DFT results

Cu8Fe2Pt in No. 12
functional: r2SCAN
electronic DOS in a window of about ±0.4 eV centered on the Fermi energy: 0.467 states/eV per atom
spin polarisation near the Fermi level: -36.27 %
largest local spin magnetic moment μ_spin: 3.000 μ_B

Cr2NbO8V in No. 47
functional: PBEsol
electronic DOS in a window of about ±0.4 eV centered on the Fermi energy: 0.359 states/eV per atom
spin polarisation near the Fermi level: 89.83 %
largest local spin magnetic moment μ_spin: 2.348 μ_B

Zr3As4 in I-43d
functional: WC
electronic DOS in a window of about ±0.4 eV centered on the Fermi energy: 0.260 states/eV per atom

Al8Cu3Ir in No. 221
functional: PBEsol
electronic DOS in a window of about ±0.4 eV centered on the Fermi energy: 0.393 states/eV per atom